{"formula": "(Si2Ga)≡N• dangling bond near the Si3N4/polar GaN interfaces", "case": "1.3 Å into the amorphous Si3N4 from interface 1, the Ga face, (0001), of GaN against Si3N4, total charge 0, reaction: N-H + H′2 → N-H′ + HH′", "xc": "HISS + transition-state theory with a kT/h prefactor", "remark": "one path at one site in one model; an end point may not be fully relaxed; more than one step, with one saddle converged; not checked against measurements", "log10(kf/s⁻¹) with zero-point energy correction at 125 °C": -1.5, "log10(kf/s⁻¹) with zero-point energy correction at 400 °C": 4.6}
{"formula": "Tl2Pd3Se2", "sg": "R-3m", "case": "at the r2SCAN equilibrium geometry", "xc": "PBEsol + Boltzmann transport with a constant mean free path", "remark": "not checked against measurements", "orbital MR (B ⊥ I, Bλ = 100 T nm, three-axis average) [%]": 2.7, "orbital MR (B ⊥ I, Bλ = 1000 T nm, three-axis average) [%]": 72, "three-axis-averaged longitudinal orbital magnetoresistance at Bλ = 100 T·nm [%]": 1.3, "three-axis-averaged longitudinal orbital magnetoresistance at Bλ = 1000 T·nm [%]": 28}
{"formula": "CC(O)O adsorbed on the Cu(111) surface", "xc": "r2SCAN+rVV10//rev-vdW-DF2", "remark": "the same calculation in rev-vdW-DF2 missed its lab check", "E_f [CH4(g)/H2O(g)/H2(g) reference] [eV]": 5.57}
{"formula": "amorphous Si3N4 with 4.3 NH2 and 4.3 NH per nm²", "case": "inhibitor layer of 1-octanethiol (bound by OctSH + NH2* → C8H17S* + NH3), 1.16 nm² cell", "xc": "optB88-vdW//r2SCAN+rVV10", "remark": "r2SCAN+rVV10 missed its lab check on layers' densities and losses; one patch of a glass that a learned potential made; the slab has a lower form; this layer may not form", "maximum coverage before sites run out or added molecules gain over 0.6 eV less than the first [molecules per nm²]": 3.4}
{"formula": "Rh_4/TiN(100) (clean surface)", "case": "lowest-energy geometry found, no chemical reaction with the support", "xc": "PBEsol", "remark": "the same calculation in r2SCAN+rVV10 missed its lab check", "binding energy per atom relative to isolated adatoms (positive = bound) [eV]": 0.64, "dissociation energy for loss of one atom as an isolated adatom [eV]": 0.94, "excess energy per atom relative to the bulk metal [eV]": 1.51, "binding energy per atom relative to free atoms (positive = bound) [eV]": 5.17, "energy required to break up into separate 2- and 2-atom clusters on the surface [eV]": 1.09}
{"formula": "GaAs (F-43m) with Se on 3.7% of the As sites (8.1×10²⁰ cm⁻³)", "case": "periodic array of neutral dopants, at the undoped r2SCAN lattice, no spin-orbit coupling", "xc": "r2SCAN", "remark": "not checked against measurements; the sampled k-points may miss some valleys", "penetration of the Fermi level into the conduction band of the impurity-free host with as many electrons in a uniform positive background [eV]": 0.776}
{"formula": "isolated K⁰–Zn⁰ atom pair", "case": "most stable electronic state found, plus sign indicates excess positive charge on the Zn side", "xc": "scalar-relativistic r2SCAN", "dipole moment with the atoms 1.8 Å apart [D]": -6.96, "dipole moment with the atoms 2 Å apart [D]": -6.92, "dipole moment with the atoms 2.2 Å apart [D]": -6.92, "dipole moment with the atoms 2.4 Å apart [D]": 0.78, "dipole moment with the atoms 2.6 Å apart [D]": 0.20, "dipole moment with the atoms 2.8 Å apart [D]": -0.33}
{"formula": "wurtzite BeO", "sg": "P63mc", "case": "H dopant on an O site, net charge +1 e", "xc": "PBEsol (partly with r2SCAN force constants) + T-matrix", "remark": "not checked against measurements; the defect's scattering is probably a little low; a weak resonance can come from the cell's size", "resonance frequency for phonon scattering [THz]": 6.5}
{"formula": "amorphous InGaZnO_x (In/Ga/Zn molar ratio 4/1/1)", "case": "O atom (bonded to 2 In and 2 Zn at 1.93 to 2.20 Å), defect-free, melt-quenched sample 4", "xc": "r2SCAN with semicore states", "remark": "such values missed their lab check; a learned potential made the glass", "¹⁷O quadrupole coupling constant (C_Q) [MHz]": 2.17}
{"formula": "amorphous InGaZnO_x (In/Ga/Zn molar ratio 2/1/3)", "case": "Zn atom (bonded to 4 O; 3.21 Å from the defect) at interstitial H (charge -1; as a hydroxyl; nearest metals Zn at 2.4 Å, Zn at 2.6 Å, In at 2.7 Å, In at 2.7 Å and Zn at 2.8 Å)", "xc": "r2SCAN", "remark": "such values missed their lab check; a learned potential made the glass; it may ionize in a larger cell; metals trap two of the electrons, and in HSE06 such forms are almost never as stable as charge +1; includes a lasting rearrangement of the glass", "⁶⁷Zn quadrupole coupling constant (C_Q) [MHz]": 6.4, "asymmetry parameter η of the electric field gradient tensor": 0.70}
{"formula": "bare (-111) surface of monoclinic HfO2", "case": "N atom (bonded to 2 C and Si, and to Hf of the surface) of intact adsorbed SiMe3(NMe2), θ = 0.76 nm⁻²", "xc": "PBEsol ΔSCF on r2SCAN+rVV10 geometries", "remark": "its lab check passed, but had no case like this", "N 1s core ionization energy (relative to the vacuum level of the surface with no adsorbate, calibrated using one experimental peak) [eV]": 404.50}
{"formula": "isolated K⁰–Hf⁰ atom pair", "case": "lowest-energy electronic solution found, head-on encounter, energy as ECM", "xc": "scalar-relativistic Hartree-Fock", "remark": "not checked against measurements; lacks spin-orbit coupling, which matters here", "distance of closest approach at 1 eV [Å]": 2.689, "distance of closest approach at 3 eV [Å]": 2.226, "distance of closest approach at 10 eV [Å]": 1.790, "distance of closest approach at 30 eV [Å]": 1.447, "distance of closest approach at 100 eV [Å]": 1.105}
{"formula": "gas-phase reaction AuMe3(PF3) → AuMe3 + PF3", "xc": "a collision-limit estimate on ωB97M(2)//PBE0-D3(BJ)", "remark": "not checked against measurements", "log10 of an upper bound on the high-pressure rate constant in s⁻¹ at 200 °C": 5.7, "log10 of an upper bound on the high-pressure rate constant in s⁻¹ at 300 °C": 7.9, "log10 of an upper bound on the high-pressure rate constant in s⁻¹ at 400 °C": 9.4}
{"formula": "bare W(110)", "case": "tetrakis(dimethylamido)titanium adsorbed, 1.13 nm² cell", "xc": "RPBE//r2SCAN+rVV10", "remark": "not checked against measurements", "ΔE_ads for the molecularly adsorbed state (negative = stable) [eV]": -0.10}
{"formula": "interstitial W inside the layer in free-standing monolayer WS2 (2H) under 2% biaxial tension", "xc": "HSE06", "remark": "the same atoms are lower as another defect; not checked against measurements", "binding energy of the free neutral atom to the sheet (positive if bound) [eV]": 2.47}
{"formula": "LuAl2", "sg": "Fd-3m", "case": "Al monovacancy", "xc": "r2SCAN", "relaxation volume in a 192-site supercell [Å3]": -2.7, "vacancy-to-nearest-Al distance [Å]": 2.66}
{"formula": "polar orthorhombic (space group No. 29) ZrO2 with La on 6.25% of cation sites, compensating V_O on 1.56% and uncompensated V_O on 3.12% of O sites", "case": "fully relaxed, single Zr30La2O61 SQS", "xc": "HSE06", "remark": "not checked against measurements", "unit-cell parameter a [Å]": 5.286, "lattice constant b [Å]": 5.083, "lattice constant c [Å]": 5.117}
{"formula": "HF adsorbed on bare rutile TiO2(110)", "case": "coverage 0.87 per nm², reacted: split into F (on Ti) and H (on O), 1 F-H bond opened", "xc": "RPBE-D3//r2SCAN+rVV10", "remark": "not checked against measurements; depends on the slab's thickness", "adsorption energy of the reacted state relative to the gas-phase molecule (negative if exothermic) [eV]": -1.35}
{"formula": "baddeleyite (ZrO2)", "case": "Be dopant on a Zr site", "xc": "DD-RSH-CAM", "(+/2+) thermodynamic transition level above the valence band edge [eV]": 1.59, "(+/2+) thermodynamic transition level below the conduction band edge [eV]": 4.70}
{"formula": "Al0.75Sc0.25N (wurtzite), La content 16.7% of cation sites", "case": "single-domain (0001) epitaxial film, -1% biaxial strain, alloy modeled by one Al28Sc12La8N48 SQS", "xc": "LDA", "remark": "the same calculation in r2SCAN+rVV10 missed its lab check", "d33,f along the film normal [pm/V]": 8.90}
{"formula": "Cr adatom on free-standing 1L 1H-MoTe2 with one V_Mo point defect", "case": "adsorption configuration, supercell of 62 atoms excluding the adatom", "xc": "r2SCAN+rVV10", "HOMO energy referenced to vacuum at the atom-bearing face [eV]": -4.64, "lowest unoccupied molecular orbital (LUMO) energy with respect to the vacuum on the atom's side of the sheet [eV]": -4.18}
{"formula": "InGaZnO4 quenched into the amorphous state at 270 K ps⁻¹", "case": "O atom (bonded to 1 In, 1 Ga and 1 Zn at 1.80 to 2.13 Å), defect-free, melt-quenched sample 6", "xc": "HSE06 on r2SCAN geometries", "remark": "such values missed their lab check; a learned potential made the glass", "¹⁷O quadrupole coupling constant (C_Q) [MHz]": 4.47}
{"formula": "gaseous PO(OMe)2", "case": "name: dimethoxooxophosphorus", "xc": "ωB97M-V//ωB97X-D3(BJ)", "remark": "not checked against measurements", "ionisation energy (vertical) [eV]": 8.77, "adiabatic ionization energy [eV]": 7.24, "vertical electron affinity [eV]": 1.24, "adiabatic EA [eV]": 2.35, "vertical detachment energy of the anion [eV]": 3.23}
{"formula": "Cl⁻ + Al(OH2)⁺ ion-pair channel of gas-phase AlCl(OH2) under electron impact", "xc": "r2SCAN-D4//ωB97X-D3(BJ)", "remark": "not checked against measurements", "thermochemical threshold Eth(0 K) [eV]": 6.80}
{"formula": "gas-phase reaction GaBr3 + H2S → GaBr2(SH) + HBr", "xc": "PBE0-D3(BJ)", "size of the imaginary frequency along the reaction coordinate at the transition state [cm-1]": 196, "d(S-H) of the breaking bond in the transition state [Å]": 1.904, "d(Ga-Br) of the breaking bond in the transition state [Å]": 2.674, "Br···H separation in the TS structure for the nascent bond [Å]": 1.558, "Ga···S separation in the TS structure for the nascent bond [Å]": 2.278}
{"formula": "abstraction reaction Zn(CH3)2 + OH → Zn(CH2)(CH3) + H2O in the gas phase", "xc": "ωB97M-V//ωB97X-D3(BJ)", "remark": "this method missed its lab check on activation energies", "ΔH‡ (298 K, doublet path, vs. separated reactants) [kJ/mol]": -17.5}
{"formula": "gas-phase reaction MoH2(EtCp)2 → MoH2(EtCp) + EtCp", "xc": "a collision-limit estimate on ωB97M-V//PBE0-D3(BJ) with Lindemann falloff", "remark": "not checked against measurements; unsure, as CCSD(T) disagrees; a ground state's spin is unsure; the products need a change of spin", "log10 of the upper limit to the rate constant in s⁻¹ at 300 °C in 100 Pa of N2": -20.4}
{"formula": "gaseous ZrCpBr2⁻", "case": "triplet, anion of: dibromo(cyclopentadienyl)zirconium", "xc": "ωB97X-D3(BJ)", "remark": "a ground state's spin is unsure", "shortest Zr–C bond length (central atom to ligand) [Å]": 2.414, "longest centre–ligand distance r_max(Zr–C) [Å]": 2.488, "center–ligand internuclear distance R(Zr–Br) [Å]": 2.639, "angle subtended at Zr by two Br atoms [°]": 110, "smallest angle between the Zr–Br and Zr–Cp vectors [°]": 122, "widest Br-Zr-Cp bond angle [°]": 128}
{"formula": "single Ca atom on free-standing monolayer 1H-MoS2 with a V_MoS6 vacancy complex (one Mo and its six S neighbours missing)", "case": "adsorption configuration, supercell of 74 atoms excluding the adatom", "xc": "r2SCAN+rVV10", "HOMO energy referenced to vacuum at the atom-bearing face [eV]": -5.55, "lowest unoccupied molecular orbital (LUMO) energy with respect to the vacuum on the atom's side of the sheet [eV]": -5.20}
{"formula": "fragmentation of surface-bound SiI3N(C(CH3)(NCH3))(CH3) into SiI3 and N,N'-dimethylacetamidinate (Me-amd) adsorbates on IrSi(011) with silicon termination (lattice constants b < a < c)", "case": "Me-amd: N,N'-dimethylacetamidinate", "xc": "harmonic transition-state theory on r2SCAN+rVV10//rev-vdW-DF2", "remark": "the same calculation in rev-vdW-DF2 missed its lab check on barriers; the path may rise further; a lower path, on which other bonds change too, may exist; only an estimate, as no saddle converged; further bonds break past the saddle", "lg(k_rev/s⁻¹) at 300 °C, site-normalised, unit coverages": -12.3, "log10 of the probability of reaction per surface impingement from the gas at 300 °C": 0.0}
{"formula": "HF adsorbed on GaN(0001), with NH2 on three in four of the top Ga atoms and NH3 on the rest", "case": "coverage 0.95 per nm², intact", "xc": "r2SCAN+rVV10", "remark": "the slab has an unscreened polarization field; at best metastable, as a reacted form is lower in r2SCAN+rVV10", "sum of the net atomic Bader charges over the adsorbate [e]": -0.14, "adsorption-induced vacuum level shift [eV]": 0.66}
{"formula": "gas-phase reaction BCl(OiPr)2 → BCl(OiPr) + OiPr", "xc": "CCSD(T)//PBE0-D3(BJ)", "remark": "not checked against measurements", "bond dissociation enthalpy at 298 K [kJ/mol]": 570.1}